DFT results

Formula	Symmetry	Case	Theory	Remark	Result
CH3F adsorbed on Si-terminated tetragonal MoSi2(112)	-	-	RPBE//rev-vdW-DF2	the same calculation in rev-vdW-DF2 missed its lab check	adsorption energy E_ads (negative = bound) 0.07 eV; formation energy w.r.t. CH4(g) + HF(g) + H2(g) 1.28 eV
a-InGaZnO4	-	Ga atom (bonded to 4 O; 2.80 Å from the defect) at interstitial H (charge +1; as a hydroxyl; nearest metals Zn at 2.3 Å, In at 2.5 Å, In at 2.6 Å, Ga at 2.8 Å and Zn at 3.0 Å)	r2SCAN	such values missed their lab check; a learned potential made the glass	C_Q(⁷¹Ga) 11.5 MHz; η (EFG) 0.38
Si(100)-(2×1), with one H on each dimer atom	-	etch step (*Si)2(*SiH)Si(NH2) + HF(g) → (*Si)2SiF(NH2) + *SiH2 (HF breaking the Si-Si dimer bond), 1.18 nm² cell	RPBE//r²SCAN+rVV10	r2SCAN+rVV10 missed its lab check on barriers	E(TS) − E(adsorbed reactants) 1.68 eV; transition-state energy relative to the separated reactants 1.40 eV; reverse activation energy 2.27 eV
gaseous H3PO4	-	name: phosphoric acid	binary-encounter-Bethe (BEB) theory on Hartree-Fock orbitals with an ωB97M-V threshold	not checked against measurements	total electron ionization cross section at 12 eV 0.0658 Å²; total electron ionization cross section at 15 eV 0.466 Å²; total electron ionization cross section at 20 eV 1.74 Å²; total electron ionization cross section at 30 eV 4.46 Å²; total electron ionization cross section at 50 eV 7.30 Å²; total electron ionization cross section at 70 eV 8.38 Å²
amorphous HfO2 with 6.7 OH per nm², carrying the product of MoF6 → MoF5* + F* (with one of the surface's O pulled off it and onto the Mo in the product's settled form)	-	reaction MoOF5* + H2 → MoHOF4* + HF, 1.19 nm² cell, gas at 10 Pa	transition-state theory on optB88-vdW//r²SCAN+rVV10	not checked against measurements; one patch of a glass that a learned potential made; the precursor's own reaction is doubtful; with estimated vibrations	Arrhenius activation energy of the gaseous product's desorption step, 250 °C 0.58 eV; log10 of the desorption rate constant of the gaseous product in s⁻¹ at 250 °C 10.2
the gas-phase dissociative ionization e⁻ + ZrCl2(NH2) → ZrCl(NH2) + Cl⁺ + 2 e⁻	-	-	PBE0-D3(BJ)//ωB97X-D3(BJ)	not checked against measurements; a ground state's spin is unsure	thermochemical onset at 0 K 18.34 eV
*CH3C(O)O + *O → *CH2C(O)O + *OH on Mo(111)	-	-	rev-vdW-DF2	-	C-H separation at the saddle point for the dissociating bond 1.45 Å; d(H–O) at the transition state for the incipient bond 1.19 Å; magnitude of the imaginary frequency at the transition state in the rigid-slab approximation 1139 1/cm; net Bader charge on the adsorbate in the activated complex -1.82 e; zero-point energy contribution to the forward activation barrier -0.13 eV
hafnium zirconate	#7	H–C complex (H_i–C_O), polar orthorhombic phase, Hf and Zr in alternate (001) planes, charge -3, at a 4-fold site of O, C1 symmetry, local vibrational mode: the 4th highest of 4	r2SCAN	its lab check passed, but had no case like this; the structure may be metastable in r2SCAN; may lie within the host's longitudinal optical band	change in harmonic wavenumber when the defect's carbon-12 atom is replaced by carbon-13 -23.3 1/cm
α-quartz SiO2	P3221	Hf on Si's site next to interstitial H, charge -1, atom: O with 1 Si at 1.63 Å and 1 Hf at 1.99 Å, 2.0 Å from the defect	r2SCAN	-	ground-state Bader charge of O -1.44 e; Bader charge difference Δq of O (defective minus pristine crystal) 0.18 e
uncovered (111) face of CoSi2 with a terminal silicon–cobalt–silicon trilayer	-	O atom (bonded to C, and to Si of the surface) of intact adsorbed HCOOH, adsorption density 0.91 nm⁻²	PBEsol ΔSCF on r²SCAN+rVV10 geometries	not checked against measurements; at best metastable, as a reacted form is lower	O 1s core-electron binding energy shift (ΔCEBE) relative to O bound to C in an isolated HCOOH molecule once the adsorbate-free substrate's work function is added -0.66 eV
gaseous tetrakis(tert-butoxo)hafnium (Hf(OtBu)4)	-	C atom (bonded to O and 3 C; one of 4 alike), one molecule in free space	r²SCAN on r²SCAN+rVV10 geometries	-	ground-state Bader charge of C 0.60 e; Bader charge on core-ionised C, counting the hole's positive charge -0.49 e
4H-carborundum	-	Be incorporated on the Si sublattice, at the 2b Wyckoff position with 4 C nearest neighbours, average distance 1.89 Å	r²SCAN with HSE06 band edges	a lower state may be missing; a further charge may be stable	highest stable charge q 0.00 e; lower limit of the stable charge states -2 e
reaction NiCp2* → Ni(Cp)* + (Cp)* on Ni/Si-terminated NiSi(111) precovered with 2.6 Si per nm²	-	slab cell with a surface area of 1.54 nm²	optB88-vdW//rev-vdW-DF2	the same calculation in rev-vdW-DF2 missed its lab check on clean surfaces' barriers; the path may rise further; only an estimate, as no saddle converged	Ea from the adsorbed reactant 1.48 eV; Ea,app (from the gas-phase reactant) -0.12 eV
gas-phase dissociative electron attachment e⁻ + AlH3(NEtMe2) → AlH2(NEtMe2)⁻ + H	-	-	PBE0-D3(BJ)//ωB97X-D3(BJ)	not checked against measurements	thermochemical onset at 0 K 3.32 eV
the reaction SiI2OC(CH3)(CHC(CH3)(O))* → SiIOC(CH3)(CHC(CH3)(O))* + I* on Si-terminated NiSi2(111)	-	-	rev-vdW-DF2	this method missed its lab check	Ea from the adsorbed reactant 0.52 eV
gaseous Ru(cod)⁺	-	doublet, cation of: (1,5-cyclooctadiene)ruthenium	ωB97X-D3(BJ)	-	distance from the Ru centre to the nearest ligand C atom 2.075 Å; largest Ru–C separation between centre and ligand 2.089 Å